When fcc Rh Σ3(111)[1-10] symmetrical tilt grain boundary with C solute (Γ = 1/0.75 atoms/nm²) is calculated with RPBE (remark: the same calculation in r2SCAN missed its lab check), the solute binding energy at the most stable site relative to an interstitial site in bulk Rh, negative if bound is 0.00 eV.